Calculated properties

* gas-phase dissociative attachment (e + TiF3(NH2) → NH2⁻ + TiF3): PBE0-D3(BJ)//ωB97X-D3(BJ) (remark: not checked against measurements) thermochemical onset at 0 K 2.91 eV
* dissociative electron attachment to gas-phase CoI3 yielding CoI2⁻ + I: B2GP-PLYP-D3(BJ)//ωB97X-D3(BJ) (remark: not checked against measurements) thermochemical onset at 0 K -2.09 eV
* gas-phase dissociative electron attachment e⁻ + Ga(C5Me5)Me → GaMe + C5Me5⁻: ωB97M-V//ωB97X-D3(BJ) (remark: not checked against measurements) thermochemical onset at 0 K -0.24 eV
* the gas-phase dissociative electron attachment e⁻ + TeCl(NHMe) → Te(NHMe) + Cl⁻: PBE0-D3(BJ)//ωB97X-D3(BJ) (remark: not checked against measurements) thermochemical onset at 0 K -0.74 eV
* gas-phase ion-pair formation e⁻ + Mo(O)MeCl → Mo(O)Me⁺ + Cl⁻ + e⁻: PBE0-D3(BJ)//ωB97X-D3(BJ) (remark: not checked against measurements) thermochemical onset at 0 K 8.67 eV
* reaction HfHF(g) + e⁻ → HfF⁺(g) + H(g) + 2e⁻: ωB97M-V//ωB97X-D3(BJ) (remark: not checked against measurements; spin-contaminated) thermochemical onset at 0 K 9.79 eV
* gas-phase DEA reaction WH3 + e⁻ → WH2 + H⁻: PBE0-D3(BJ)//ωB97X-D3(BJ) (remark: not checked against measurements) thermochemical onset at 0 K 2.21 eV
* the gas-phase ion-pair formation e⁻ + SeCl(NHMe) → Se(NHMe)⁺ + Cl⁻ + e⁻: CCSD(T)//ωB97X-D3(BJ) (remark: not checked against measurements) thermochemical onset at 0 K 6.99 eV
* reaction SiFClBr(g) + e⁻ → SiClBr⁺(g) + F(g) + 2e⁻: B2GP-PLYP-D3(BJ)//ωB97X-D3(BJ) (remark: not checked against measurements) thermochemical onset at 0 K 13.96 eV
* the gas-phase dissociative ionization e⁻ + ZnMe(SMe) → Zn(SMe)⁺ + CH3 + 2 e⁻: CCSD(T)//ωB97X-D3(BJ) (remark: not checked against measurements) thermochemical onset at 0 K 10.95 eV
* gas-phase ion-pair formation e⁻ + AsHMe → AsMe⁺ + H⁻ + e⁻: PBE0-D3(BJ)//ωB97X-D3(BJ) (remark: not checked against measurements) thermochemical onset at 0 K 10.85 eV
* the gas-phase dissociative electron attachment e⁻ + CF3OCHF2 → CHF2O⁻ + CF3, parent molecule: difluoromethyl trifluoromethyl ether: PBE0-D3(BJ)//ωB97X-D3(BJ) (remark: not checked against measurements) thermochemical onset at 0 K 0.67 eV
* W(C6H6)⁺ + C6H6 + 2e⁻ channel in electron ionization of gas-phase W(C6H6)2: B2GP-PLYP-D3(BJ)//ωB97X-D3(BJ) (remark: not checked against measurements) thermochemical onset at 0 K 10.43 eV
* polar dissociation of an isolated CHF2Cl molecule to CHFCl⁺ and F⁻ by electron impact: ωB97M-V//ωB97X-D3(BJ) (remark: not checked against measurements) thermochemical onset at 0 K 10.07 eV
* the gas-phase dissociative electron attachment e⁻ + Si(nPr)Cl → Si(nPr)⁻ + Cl: CCSD(T)//ωB97X-D3(BJ) (remark: not checked against measurements) thermochemical onset at 0 K 3.59 eV
* the gas-phase dissociative ionization e⁻ + ZnH(NHtBu) → ZnH⁺ + NHtBu + 2 e⁻: B2GP-PLYP-D3(BJ)//ωB97X-D3(BJ) (remark: not checked against measurements) thermochemical onset at 0 K 11.27 eV